First-principles data

r2SCAN+rVV10 predicts that the (100) surface of rock-salt LaSe [Fm-3m] (ending in LaSe over LaSe) has an average surface stress (f$_{xx}$ + f$_{yy}$)/2 (positive in tension) of 1.4 N/m. HSE06 gives a (001) slab of orthorhombic BeGeAsP [No. 24] (top layer a half layer of As, then BeGe, from the bulk band edges) an electron affinity (EA) of 4.30 eV.